First-principles data

crystal  case  theory  remark  log10 of the equilibrium fractional coverage by the intact molecule, ignoring reactions (250 °C)
clean tungsten (110) surface  diethyl sulfide adsorbed, surface cell area 1.13 nm², p = 10 Pa  transition-state theory on optB88-vdW//r2SCAN+rVV10  not checked against measurements  0.0
SiOCH, modeled as methylated amorphous SiO₂ with 2.8 Si-CH₃ and 1.4 OH per nm²  imidazole adsorbed, surface cell area 1.45 nm², p = 10 Pa  transition-state theory on HSE06-D3(BJ)//r2SCAN+rVV10  not checked against measurements; one patch of a glass that a learned potential made; the slab may have a lower form  -3.1